Simulation summary

According to perturbation theory (r2SCAN), Li$_2$GeTe$_3$ (Cmc2$_1$, orthorhombic) has an optical dielectric constant (AMSET input) of 6.7.
At the r2SCAN, from the Fermi surface level, SrSn$_3$ (R$\bar{3}$m, rhombohedral) shows a mean free-carrier plasma frequency ω$_{pl}$ of 3.35 eV.
According to r2SCAN+rVV10, the (11-1) surface of NaNdBr4 (P-1, triclinic) has a surface energy γ of 0.23 J/m^2.
According to r2SCAN, Ba$_4$Nb$_{25}$O$_{40}$ (P2/m, monoclinic) has a theoretical density of 6.48 g/cm^3, a formation energy with respect to competing phases of 24 meV atom⁻¹, a cohesive energy (E$_{coh}$) of 6.78 eV/atom and an electronic density of states at the Fermi level N(E$_F$) of 0.17 per eV per atom.
According to r2SCAN, with independent particles, TmNi3Ga2 (P6/mmm, hexagonal) has an optical constant k of the film at 365 nm of 2.17 and a refractive index n of the film at 365 nm of 2.40.
According to Meep, on r2SCAN with the gap of HSE06, BiRuO$_4$ (P2$_1$/c, monoclinic) has a wire grid polarizer contrast ratio at 248 nm of 23.2 dB and a WGP transmission T (λ = 248 nm) of 49 %.
According to an optimally tuned hybrid with spin-orbit coupling, RbCaZrF$_7$ (Cmcm, orthorhombic) has a computed energy band gap of 11.79 eV.
At the r2SCANh level, Ca$_2$GeO$_4$ (Pnma, orthorhombic) shows a computed energy band gap of 5.24 eV.
According to r2SCAN+DMFT at 600 K with a fixed double counting, paramagnetic, with an assumed rate for phonons, Nd$_5$CoTe$_2$ (I4/mcm, tetragonal) (double counting: fixed, bands: r2scan, kelvin: 600) (remark: with mostly assumed scattering) has a ρ(T = 600 K) calculated within DMFT of 152 micro-ohm cm and a DMFT Seebeck coefficient at 600 K of -20.6 μV K⁻¹.
According to r2SCAN, B2 PtAl (Pm$\bar{3}$m, cubic) has a mean atomic volume of 14.4 Å^3/atom.
According to Boltzmann equation in r2SCAN, BiO(PO$_4$) (P2$_1$2$_1$2$_1$, orthorhombic) has a coherence fraction κ$_C$/(κ$_P$ + κ$_C$) at room temperature from r2SCAN BTE calculations of 5.09 %, a max-to-min anisotropy ratio of the phonon thermal conductivity at room temperature from r²SCAN BTE calculations of 1.77, a worst-direction phonon thermal conductivity k$_{ph}$ at room temperature (Boltzmann transport, r2SCAN) of 2.75 W/m·K, a ⟨Γ/ω⟩ (phonon BTE, r2SCAN, 300 K) of 1.80 % and a directionally averaged lattice contribution to the thermal conductivity at room temperature (DFT, r2SCAN) of 3.7 W/m·K.
According to r2SCAN, CaAg2Ge2 (I4/mmm) has a r2SCAN resistivity of a square wire of width 8 nm at room temperature, including any spin-orbit correction of 21.7 micro-ohm cm, an electron Drude lifetime τ$_D$ at room temperature from r2SCAN, with spin–orbit correction if any of 14.4 fs, a ρ$_{ph}$(77 K) from Ziman's formula (r2SCAN, with any SOC correction) of 2.08 micro-ohm cm, a plasma frequency (r2SCAN, with any SOC correction) of 5.40 eV, a d ln ρ$_e$-ph/dT at room temperature (r2SCAN, SOC-corrected where applicable) of 0.354 % per K and a resistivity along the most resistive direction divided by that along the least resistive (r²SCAN, any spin-orbit correction included) of 1.70.
According to r2SCAN, Mn2BeB2 (Cmmm) has a modulus of rigidity of 165 GPa and an E-modulus of 366 GPa.
At the optB86b-vdW level, Ta$_3$Se$_2$ (I4/mmm, tetragonal) shows a ΔE$_f$ of -0.51 eV/atom.
At the G0W0 from r2SCAN, before the exciton level, β-Ca$_3$Al$_2$N$_4$ shows a computed G0W0 band gap without excitonic effects of 4.42 eV.
At the r2SCAN level, Fe$_3$Co$_3$Si$_2$ (R3m, rhombohedral) shows a transparency bandwidth above the lowest plasmon energy of 0.00 eV, an energy width of the hyperbolic regime of 0.00 eV, a chroma C* of 5, a CIE 1976 lightness (L*) of 81, a red–green coordinate a* of -5 and a b* (yellowness/blueness) of -1.